DFT results

According to PET-MAD-S 1.6 (machine-learned potential), ordered Mo2Si0.75Ge0.25 (P422, tetragonal) has a G_VRH of 116.6 GPa, a VRH Young's modulus of 294.6 GPa, a maximum zone-centre vibrational frequency of the computational cell of 455.6 cm^-1, an enthalpy of mixing ΔH_mix from the I4/mcm end members Mo2Si and Mo2Ge of 1.403 meV per atom, a ν (Hill average) of 0.264 and an isotropic aggregate VP of 6.426 km/s.
According to rVV10, MgHfN2 (R-3m, rhombohedral) (-1.5% uniaxial strain along [0001]) has a theoretical band gap Eg of 1.26 eV.